When TaMoCo2 in Cmmm is calculated with PBEsol, the density of states within about 0.2 eV of the Fermi level is 0.941 states/eV per atom, the mean Fermi velocity is 4.015 10⁵ m/s, the shear modulus (Hill average) is 84.39 GPa, the Young's modulus (Hill average) is 228.5 GPa, the Drude plasma energy (mean over directions) is 6.351 eV and the resistivity times mean free path, ρλ (mean over directions) is 6.064 10⁻¹⁶ Ω m².

We ran Hartree-Fock+SOC on GaCa₂SbO₆ in C2/m and found that its calculated smallest direct gap is 13.51 eV.

When Cs₂S₂O₅ in P1 is calculated with LDA, the formation energy is -1.86 eV per atom. In the lab, Cs2S2O5 (phase not stated) shows a formation enthalpy of -1521 kJ/mol (298 K).

We ran r2SCAN on ordered Cd₀.₅Hg₀.₂₅Mg₀.₂₅S in Pmm2 and found that its volume is 24.8 Å³ per atom.